First-principles data

## YMnO3 (P63cm), on the r2SCAN+U structure
HSE06 results
calculated energy band gap: 2.6 eV
measured: optical gap 1.28 eV (hexagonal, single crystal, 298 K, absorption edge)

## beta-HfB<sub>2</sub>O<sub>5</sub>
HSEsol results
calculated energy band gap: 6.2 eV

## Cs<sub>2</sub>W<sub>3</sub>O<sub>9</sub>(TeO<sub>3</sub>) (P6<sub>3</sub>)
AM05 results
calculated energy band gap: 2.8 eV

## double perovskite barium zinc tungstate, r2SCAN-optimized structure
DD-RSH-CAM with spin-orbit coupling results
calculated energy band gap: 5.5 eV